Computed values

formula & space group & method & result \\
\hline
Na$_2$YCl$_5$ & Cmcm, orthorhombic & r2SCAN+rVV10 & avg. Bader charge (Na) 0.89 e; avg. Bader charge (Y) 2.19 e; avg. Bader charge (Cl) -0.79 e \\
Ca$_2$Bi$_2$Se$_5$ & P$\bar{3}$m1, trigonal & r2SCAN+rVV10 & electric field gradient V$_{zz}$ at Ca -0.09 ×10²¹ V/m²; η$_Q$(Ca) 0.00; modulus of the calcium nuclear quadrupole coupling e²Qq/h 0.089 MHz; maximum calcium nuclear quadrupole resonance (NQR) frequency 0.019 MHz; electric field gradient V$_{zz}$ at Bi 2.92 ×10²¹ V/m²; η$_Q$(Bi) 0.00 \\
Sc$_2$NiCuC & P4/mmm, tetragonal & r²SCAN & avg. Bader charge (Sc) 1.61 e; avg. Bader charge (Ni) -0.26 e; avg. Bader charge (Cu) -1.27 e; avg. Bader charge (C) -1.70 e \\
LiBi3O4Cl2 & Amm2 & r²SCAN & calculated band-gap energy 3.05 eV \\
Ba2CuZn7 & P-4m2 & r²SCAN & number of electrons in occupied 5p states per Ba atom 6.0; DOS-weighted average of E − E$_F$ over occupied Ba 5p states -13.60 eV; number of electrons in occupied 3d states per Cu atom 9.9; DOS-weighted average of E − E$_F$ over occupied Cu 3d states -2.90 eV; number of electrons in occupied 3d states per Zn atom 10; DOS-weighted average of E − E$_F$ over occupied Zn 3d states -7.35 eV \\
CrMn$_2$GaN & P4/mmm, tetragonal & r²SCAN & C11 237 GPa; C12 76.4 GPa; C13 51.1 GPa; C33 265 GPa; C44 60.1 GPa; C66 66.2 GPa \\
Hf$_2$AlGe$_4$ & P$\bar{4}$m2, tetragonal & r²SCAN & unscreened plasma frequency 3.88 eV; √⟨v_F²⟩ 6.12 ×10⁵ m/s; product of resistivity and mean free path 24.1 ×10⁻¹⁶ Ω m²; min. plasma freq. 2.25 eV; ω$_p$,max 4.47 eV; ρλ product along the best axis 18.4 ×10⁻¹⁶ Ω m² \\
ZrNiSi & Pnma, orthorhombic & r²SCAN & Ni–Si nearest-neighbor distance 2.34 Å; Zr–Si nearest-neighbor distance 2.72 Å \\
CaPdAl$_{11}$ & C2/m, monoclinic & r²SCAN & absorption cross section per unit volume of a small sphere in water from 400 to 700 nm 6.7 μm²/μm³; absorption cross section per unit volume of a small sphere in water from 700 to 1350 nm 1.8 μm²/μm³ \\
Fe$_2$RhO$_6$ & P4$_2$/mnm, tetragonal & HSE06 & highest Fe on-site moment magnitude within atom-centered spheres 3.73 μB; highest Rh on-site moment magnitude within atom-centered spheres 0.78 μB \\
MnCr$_3$Te$_8$ & R$\bar{3}$m, rhombohedral & r2SCAN+rVV10 & C11 67.0 GPa; C12 22.4 GPa; C13 22.0 GPa; C33 44.5 GPa; C44 5.6 GPa; C14 -0.7 GPa \\
CrFe & P4/nmm, tetragonal & r²SCAN & cell volume per atom 12.4 Å³/atom \\
ordered CaI$_{0.5}$Br$_{1.5}$ & R$\bar{3}$m, rhombohedral & HSE06 & calculated band-gap energy 5.10 eV \\
Cu$_2$FeF$_9$ & P$\bar{3}$m1, trigonal & HSE06 & calculated direct band gap 3.10 eV \\
Fe$_3$CoP$_2$ & Pmc2$_1$, orthorhombic & r²SCAN & Fe–P nearest-neighbor distance 2.11 Å; Co–P nearest-neighbor distance 2.30 Å \\
K$_3$Cu$_2$Br$_2$Cl$_5$ & I4/mmm, tetragonal & r2SCAN+U+rVV10 & DOS(E$_F$) 0.17 per eV per atom \\